Computed values

Calculations on AgAuPdSn(110) (#216) (4.6 Å film) with r2SCAN (remark: doubtful: the cells may differ in a second way, such as a distortion that only some of them made, so their differences needn't come from the stated change) yield a surface energy of 0.8 J/m2.

Calculations on Sc2ZnO4 (Fd-3m) with r2SCAN yield a formation energy of -3.2 eV/atom.